B on C's site with added H near the interface of SiO2 on the polar faces of 4H-SiC (1.3 Å into the 4H-SiC from interface 1, the Si face, (0001), of 4H-SiC against SiO2) was studied in HISS (remark: one site in one model; one charge is only metastable; includes a wider rearrangement of the stack; its depth differs with its charge; the same calculation in HSE06 missed its lab check), where its defect level (+2/+1) above EV of 4H-SiC equals -1.20 eV.